| compound | case | method | remark | result |
|---|---|---|---|---|
| As_Ti defect 1.8 Å beneath the Si-terminated (111) surface of C54-TiSi$_2$ | axes a < b < c, As relaxes off the site | RPBE on rescaled rev-vdW-DF2 geometries | the same calculation in rev-vdW-DF2 missed its lab check on pure metals; the clean surface is partly reconstructed; metastable, as the impurity lies lower away from the site | energy change on replacing one titanium atom with arsenic drawn from gaseous AsH$_3$ less 3/2 H$_2$, the removed atom going to solid titanium 2.54 eV; seg. energy (ref. like site at depth 4.7 Å, negative favors this site) -1.31 eV |
| Ru substituted at the Ta position in non-crystalline Ta$_{40}$W$_{35}$Si$_{25}$ | mean over sites | r²SCAN | not checked against measurements; a learned potential made the glass; only 2 sites gave a value | substitutional defect formation energy (bulk Ru and bulk Ta reservoirs) 0.04 eV |
| Ag-doped stepped Mo(321) (one dopant atom on the Mo site 0.7 Å below the surface) | - | r²SCAN+rVV10 on rescaled rev-vdW-DF2 geometries | the same calculation in rev-vdW-DF2 missed its lab check on pure metals | substitution energy of Ag for Mo relative to bulk Ag and bulk Mo 0.56 eV; seg. energy (ref. like site at depth 4.0 Å, negative favors this site) -1.42 eV |
| substitutional B at the Ni site 3.8 Å below the Si-terminated NiSi$_2$(111) surface | - | rev-vdW-DF2 | this method missed its lab check on pure metals | ΔE for host + BH$_3$(g) → host with B replacing one Ni + 3/2 H$_2$(g) + Ni(s, ferromagnetic) 2.10 eV |
| one niobium atom incorporated on the aluminum sublattice in the outermost plane of the aluminum-terminated (100) face of RuAl | - | BEEF-vdW on rescaled rev-vdW-DF2 geometries | the same calculation in rev-vdW-DF2 missed its lab check on pure metals; run without spin, though it may be magnetic | substitution energy of Nb for Al relative to bulk Nb and bulk Al 0.99 eV; seg. energy (ref. like site at depth 5.8 Å, negative favors this site) 1.12 eV |
| one Cl atom filling a single Si vacancy 5.1 Å beneath the Si/Ti-terminated (0001) facet of Ti$_5$Si$_3$ | - | RPBE on rescaled rev-vdW-DF2 geometries | the same calculation in rev-vdW-DF2 missed its lab check on pure metals | formation energy of substitutional Cl on the Si site relative to HCl(g) − 1/2 H$_2$(g) and Si(s) 2.86 eV |
| Ni substituting for one Mo atom at a depth of 5.0 Å in Si-terminated tetragonal MoSi$_2$(112) | - | rev-vdW-DF2 | this method missed its lab check on pure metals | substitution energy relative to bulk Mo and ferromagnetic bulk Ni 1.83 eV |
| Rh(110) slab with a single As-for-Rh substitution at 4.0 Å depth | - | RPBE on rescaled rev-vdW-DF2 geometries | the same calculation in rev-vdW-DF2 missed its lab check on pure metals | energy change on replacing one rhodium atom with arsenic drawn from gaseous AsH$_3$ less 3/2 H$_2$, the removed atom going to solid rhodium -0.54 eV; seg. energy (ref. like site at depth 5.2 Å, negative favors this site) -0.03 eV |
| Ga in place of one Ir atom 0.7 Å below the stepped Ir(211) surface | - | rev-vdW-DF2 | this method missed its lab check on pure metals | energy change on replacing one iridium atom with gallium drawn from gaseous GaH$_3$ less 3/2 H$_2$, the removed atom going to solid iridium -2.91 eV; seg. energy (ref. like site at depth 4.6 Å, negative favors this site) -1.28 eV |
| Rh substituted at the Ru position in non-crystalline Ru$_{37}$Ta$_{37}$N$_{26}$ | mean over sites | r²SCAN | not checked against measurements; a learned potential made the glass; only 2 sites gave a value | substitutional defect formation energy (bulk Rh and bulk Ru reservoirs) -0.31 eV |
| Ta(110) slab with a single Co-for-Ta substitution at 4.6 Å depth | - | rev-vdW-DF2 | this method missed its lab check on pure metals; a lower magnetic state may have been missed | substitution energy relative to bulk Ta and ferromagnetic bulk Co -0.08 eV |
| substitutional Mg at the Ta site 3.3 Å below the Si-terminated TaSi$_2$(10-12) surface | - | r²SCAN+rVV10 on rescaled rev-vdW-DF2 geometries | the same calculation in rev-vdW-DF2 missed its lab check on pure metals | substitution energy of Mg for Ta relative to bulk Mg and bulk Ta 2.65 eV; seg. energy (ref. like site at depth 4.2 Å, negative favors this site) -0.40 eV |
| O in place of one Cu atom in the top plane of the Cu(100) surface | O relaxes off the site | RPBE on rescaled rev-vdW-DF2 geometries | the same calculation in rev-vdW-DF2 missed its lab check on pure metals | E$_f$(O_Cu) referenced to H$_2$O(g) − H$_2$(g) and solid Cu 1.14 eV; seg. energy (ref. like site at depth 5.4 Å, negative favors this site) -1.77 eV |
| one arsenic atom incorporated in MnP-type RhSi at the silicon lattice site 1.4 Å below the (011) surface terminated by silicon | axes b < a < c | rev-vdW-DF2 | this method missed its lab check on pure metals | energy change on replacing one silicon atom with arsenic drawn from gaseous AsH$_3$ less 3/2 H$_2$, the removed atom going to solid silicon -0.26 eV; seg. energy (ref. like site at depth 4.2 Å, negative favors this site) -0.17 eV |
| phosphorus substituted for one titanium atom lying 1.3 Å beneath the aluminum-terminated (110) surface of gamma TiAl | indices of the four-atom cell | BEEF-vdW on rescaled rev-vdW-DF2 geometries | the same calculation in rev-vdW-DF2 missed its lab check on pure metals | energy change on replacing one titanium atom with phosphorus drawn from gaseous PH$_3$ less 3/2 H$_2$, the removed atom going to solid titanium -0.50 eV; seg. energy (ref. like site at depth 4.2 Å, negative favors this site) -0.24 eV |
| Ni substituting for one Si atom at a depth of 4.5 Å in Si-terminated IrSi(011) | axes b < a < c | r²SCAN+rVV10 on rescaled rev-vdW-DF2 geometries | the same calculation in rev-vdW-DF2 missed its lab check on pure metals | substitution energy relative to bulk Si and ferromagnetic bulk Ni 2.93 eV |
| Ge in place of one Co atom in the top plane of the ferromagnetic Co(0001) surface | - | r²SCAN+rVV10 on rescaled rev-vdW-DF2 geometries | the same calculation in rev-vdW-DF2 missed its lab check on pure metals | substitution energy ΔE$_{sub}$ (Ge source: solid Ge, Co sink: bulk ferromagnetic Co) -1.24 eV; seg. energy (ref. like site at depth 4.0 Å, negative favors this site) -1.10 eV |
| one oxygen atom incorporated on the rhodium sublattice of RhAl at 4.3 Å below the Al/Rh-terminated (110) face | O relaxes off the site | rev-vdW-DF2 | this method missed its lab check on pure metals; run without spin, though it may be magnetic | E$_f$(O_Rh) referenced to H$_2$O(g) − H$_2$(g) and solid Rh 2.69 eV |
| one zinc atom incorporated on the silicon sublattice in the outermost plane of the silicon-terminated (011) face of PtSi | axes b < a < c | RPBE on rescaled rev-vdW-DF2 geometries | the same calculation in rev-vdW-DF2 missed its lab check on pure metals | substitution energy of Zn for Si relative to bulk Zn and bulk Si -0.19 eV; seg. energy (ref. like site at depth 5.1 Å, negative favors this site) -0.12 eV |
| Cl in place of one Ru atom 3.0 Å below the Ru(10-10) surface | - | BEEF-vdW on rescaled rev-vdW-DF2 geometries | the same calculation in rev-vdW-DF2 missed its lab check on pure metals | formation energy of substitutional Cl on the Ru site relative to HCl(g) − 1/2 H$_2$(g) and Ru(s) 4.56 eV; seg. energy (ref. like site at depth 4.6 Å, negative favors this site) 0.01 eV |
| O in place of one Si atom 1.5 Å below the Si-terminated CoSi2(111) surface | - | BEEF-vdW on rescaled rev-vdW-DF2 geometries | the same calculation in rev-vdW-DF2 missed its lab check on pure metals; the thin clean slab is slightly more stable with its upper planes slid; metastable, as the impurity lies over 1 eV lower away from the site | E$_f$(O_Si) referenced to H$_2$O(g) − H$_2$(g) and solid Si 3.61 eV |
| one sulfur atom incorporated on the silicon sublattice in the outermost plane of the silicon-terminated (10-12) face of NbSi$_2$ | - | rev-vdW-DF2 | this method missed its lab check on pure metals | E$_f$(S_Si) referenced to H$_2$S(g) − H$_2$(g) and solid Si -1.40 eV; seg. energy (ref. like site at depth 4.1 Å, negative favors this site) -1.59 eV |
| Ga substituting for one Pt atom in the first layer of the Pt(111) surface | - | r²SCAN+rVV10 on rescaled rev-vdW-DF2 geometries | the same calculation in rev-vdW-DF2 missed its lab check on pure metals | energy change on replacing one platinum atom with gallium drawn from gaseous GaH$_3$ less 3/2 H$_2$, the removed atom going to solid platinum -3.47 eV; seg. energy (ref. like site at depth 4.6 Å, negative favors this site) -0.01 eV |
| one Ga atom filling a single Al vacancy 4.9 Å beneath the Al/Sc-terminated (111) facet of Al$_3$Sc | - | BEEF-vdW on rescaled rev-vdW-DF2 geometries | the same calculation in rev-vdW-DF2 missed its lab check on pure metals | energy change on replacing one aluminum atom with gallium drawn from gaseous GaH$_3$ less 3/2 H$_2$, the removed atom going to solid aluminum -1.40 eV |
| Sn in place of one Si atom in the top plane of the Si-terminated tetragonal WSi2(112) surface | - | r²SCAN+rVV10 on rescaled rev-vdW-DF2 geometries | the same calculation in rev-vdW-DF2 missed its lab check on pure metals | E$_{sub}$ (Sn replacing Si, solid α-Sn and solid Si references) -0.48 eV; seg. energy (ref. like site at depth 4.4 Å, negative favors this site) -2.59 eV |
| one chlorine atom incorporated on the silicon sublattice of NiSi at 4.9 Å below the Ni/Si-terminated (111) face | axes b < a < c | r²SCAN+rVV10 on rescaled rev-vdW-DF2 geometries | the same calculation in rev-vdW-DF2 missed its lab check on pure metals | formation energy of substitutional Cl on the Si site relative to HCl(g) − 1/2 H$_2$(g) and Si(s) 3.19 eV |
| S substituting for one Al atom in the first layer of the Al(111) surface | S relaxes off the site | BEEF-vdW on rescaled rev-vdW-DF2 geometries | the same calculation in rev-vdW-DF2 missed its lab check on pure metals; metastable, as the impurity lies lower away from the site | E$_f$(S_Al) referenced to H$_2$S(g) − H$_2$(g) and solid Al -0.92 eV; seg. energy (ref. like site at depth 4.7 Å, negative favors this site) -1.52 eV |
| F in place of one Al atom 2.1 Å below the Al/Co-terminated CoAl(110) surface | F relaxes off the site | r²SCAN+rVV10 on rescaled rev-vdW-DF2 geometries | the same calculation in rev-vdW-DF2 missed its lab check on pure metals; the slab may have a lower magnetic state; magnetic, but relaxed without spin | formation energy of substitutional F on the Al site relative to HF(g) − 1/2 H$_2$(g) and Al(s) 5.09 eV; seg. energy (ref. like site at depth 4.1 Å, negative favors this site) -0.63 eV |
| Ru/Si-terminated RuSi(110) (CsCl structure) with one Si atom at a depth of 2.1 Å replaced by C | C relaxes off the site | BEEF-vdW on rescaled rev-vdW-DF2 geometries | the same calculation in rev-vdW-DF2 missed its lab check on pure metals | ΔE$_{sub}$ for C replacing Si, with μ(C) = E(CH$_4$, gas) − 2 E(H$_2$, gas) and μ(Si) = E(solid Si) per atom 4.25 eV; seg. energy (ref. like site at depth 4.2 Å, negative favors this site) 0.10 eV |
| Al substituted at the Ti position in non-crystalline Ti$_{35}$Al$_{15}$N$_{50}$ | mean over sites | r²SCAN | not checked against measurements; a learned potential made the glass | substitutional defect formation energy (bulk Al and bulk Ti reservoirs) 1.07 eV |
| Ge substituted at the Ta position in non-crystalline Ta$_2$N | mean over sites | PBEsol on r²SCAN geometries | not checked against measurements; a learned potential made the glass | substitutional defect formation energy (bulk Ge and bulk Ta reservoirs) 1.59 eV |
| Zn in place of one Al atom 4.7 Å below the Al-terminated θ-CuAl2(001) surface | - | BEEF-vdW on rescaled rev-vdW-DF2 geometries | the same calculation in rev-vdW-DF2 missed its lab check on pure metals | substitution energy of Zn for Al relative to bulk Zn and bulk Al 0.24 eV |